beta-Ga2O3, substitutional Nb on the Ga site, Ga site, CN = 6 (O), d_avg = 2.00 Å, M = 0 μB (q = +2), 1 μB (q = +1) by HISS (remark: such values missed their lab check) => Franck–Condon relaxation energy in charge state +2 after a vertical transition from charge state +1 1.16 eV, HR factor, q = +2, starting at the q = +1 geometry 22, effective phonon energy at charge +2, +2/+1 configuration coordinate 46 meV, Franck–Condon relaxation energy in charge state +1 after a vertical transition from charge state +2 1.20 eV, HR factor, q = +1, starting at the q = +2 geometry 23, effective phonon energy at charge +1, +2/+1 configuration coordinate 46 meV
β-Si3N4 (space group P63/m), Tc on Si's site, net spin 2 μB at charge +1 and 1 μB at charge 0 by DD-r2SCAN (remark: such values missed their lab check) => Franck–Condon relaxation energy in charge state +1 after a vertical transition from charge state 0 0.62 eV, HR factor, q = +1, starting at the q = 0 geometry 9.4, effective phonon energy at charge +1, +1/0 configuration coordinate 53 meV, Franck–Condon relaxation energy in charge state 0 after a vertical transition from charge state +1 0.62 eV, HR factor, q = 0, starting at the q = +1 geometry 9.5, effective phonon energy at charge 0, +1/0 configuration coordinate 53 meV
baddeleyite-type HfO2, Sn-Li pair (Sn_Hf–Li_i), net spin moment: 1 μB for charge 0, 0 μB for charge -1, metastable defect configuration for charge 0 by r²SCAN (remark: one charge is never the lowest (negative U); such values missed their lab check) => Franck–Condon relaxation energy in charge state 0 after a vertical transition from charge state -1 1.10 eV, HR factor, q = 0, starting at the q = -1 geometry 23, effective phonon energy at charge 0, 0/-1 configuration coordinate 41 meV, Franck–Condon relaxation energy in charge state -1 after a vertical transition from charge state 0 1.02 eV, HR factor, q = -1, starting at the q = 0 geometry 22, effective phonon energy at charge -1, 0/-1 configuration coordinate 39 meV
AlN, substitutional W on the Al site, net magnetization 3 μB (q = 0), 4 μB (q = -1) by r²SCAN (remark: the spin is unsure; such values missed their lab check) => Franck–Condon relaxation energy in charge state 0 after a vertical transition from charge state -1 0.94 eV, HR factor, q = 0, starting at the q = -1 geometry 29, effective phonon energy at charge 0, 0/-1 configuration coordinate 27 meV, Franck–Condon relaxation energy in charge state -1 after a vertical transition from charge state 0 0.70 eV, HR factor, q = -1, starting at the q = 0 geometry 23, effective phonon energy at charge -1, 0/-1 configuration coordinate 24 meV
monoclinic O2Zr, substitutional Ni on the Zr site, net spin moment: 2 μB for charge +2, 1 μB for charge +1, metastable defect configuration for charge +2 by HSE06 (remark: the same atoms are lower as another defect; from an extrapolated curve; such values missed their lab check) => Franck–Condon relaxation energy in charge state +2 after a vertical transition from charge state +1 1.02 eV, HR factor, q = +2, starting at the q = +1 geometry 26
alpha-quartz O2Si, Al-As pair (Al_Si–As_Si), net magnetization 1 μB (q = +1), 0 μB (q = 0) by HSE06 (remark: from an extrapolated curve; such values missed their lab check) => Franck–Condon relaxation energy in charge state +1 after a vertical transition from charge state 0 0.80 eV, HR factor, q = +1, starting at the q = 0 geometry 17
antiferrodistortive O3SrTi, Ti vacancy, net spin moment: 1 μB for charge -1, 0 μB for charge -2, metastable defect configuration for charge -1 by DD-r2SCAN (remark: one charge is never the lowest (negative U); depends on the cell's size; may include a distortion of the host itself; from an extrapolated curve; such values missed their lab check) => Franck–Condon relaxation energy in charge state -1 after a vertical transition from charge state -2 1.44 eV, HR factor, q = -1, starting at the q = -2 geometry 39
Si, substitutional In, net magnetization 1 μB (q = 0), 0 μB (q = -1) by HSE06 (remark: depends on the cell's size; from an extrapolated curve; such values missed their lab check) => Franck–Condon relaxation energy in charge state 0 after a vertical transition from charge state -1 0.03 eV, HR factor, q = 0, starting at the q = -1 geometry 1.4